DFT results

compound & space group & system & theory & remark & result \\
\hline
TlAg$_{2}$ & Cmcm, orthorhombic & - & DFT (PBEsol) & - & lowest zone-centre optic mode frequency (negative when imaginary) 52.22 cm⁻¹ \\
RhIrFe$_{2}$Ti$_{4}$ & P4/mmm, tetragonal & - & DFT (r2SCAN) & doubtful: it includes the strain energy of another functional's geometry & ΔH$_{f}$ -0.58 eV atom⁻¹ \\
Ni$_{4}$YSi$_{6}$ & I$\bar{4}$2m, tetragonal & - & PET-OMat-S (machine-learned potential) & - & average volume per atom 14.2 Å³/atom \\
V$_{2}$B$_{2}$C & Cmcm, orthorhombic & - & DFT (PBE) & - & net magnetic moment μ 0.00 Bohr magnetons per atom \\
Sr$_{4}$N$_{2}$HCl & R$\bar{3}$m, rhombohedral & - & MGGAC & - & calculated band gap E$_{g}$ 2.33 eV \\
HfGa2-type Al$_{2}$Ti & - & +3% biaxial strain in the (001) plane, other dimensions held & DFT (r2SCAN) & - & mean NN distance 2.764 Å; minimum first-shell distance around Ti 2.769 Å; maximum distance from Ti to its first-shell neighbors 3.052 Å \\
AgLuKFrCl$_{6}$ & F$\bar{4}$3m, cubic & - & TM & - & effective mass of electrons 0.36 m0 \\
NiFeHfSi$_{2}$ & I$\bar{4}$m2, tetragonal & - & DFT (r2SCAN) & - & DOS within ~0.2 eV of E$_{F}$ 0.484 states/eV per atom \\